First-principles data

## Bi₂TbO₄I in P4/mmm, at 600 kelvin
DFT (r2SCAN) results
3rd-order/2nd-order force ratio in percent for thermal displacements with classical statistics: 22
percentage contribution of four-phonon processes to the scattering of heat-carrying phonons: 19
coherence contribution to lattice thermal conductivity in percent: 11

## BeZnSe₂ in P-4m2
DFT (r2SCAN) results
remark: signs depend on the cell's orientation
Pockels tensor component r51 (electronic part): 1.06 pm/V
Pockels tensor component r13 (electronic part): 1.07 pm/V

## Sc2CrTeO8 in Cmmm
DFT (r2SCAN) results
volume: 11.3 Å³/atom

## WLaBO₆ in P2₁
DFT (r2SCAN) results
remark: signs depend on the cell's orientation
piezoelectric strain coefficient d14: -4.5 pC/N
piezoelectric strain coefficient d16: -4.0 pC/N
piezoelectric strain coefficient d21: 3.7 pC/N
piezoelectric strain coefficient d22: -15.3 pC/N
piezoelectric strain coefficient d23: 6.5 pC/N
piezoelectric strain coefficient d25: -5.4 pC/N